vdW-DF-cx run on stannite Cu₂HgSiTe₄ in I4̄2m (remark: doubtful: the gap is so narrow that the bands may be crossed or inverted) finished: computed E_gap = 0.04 eV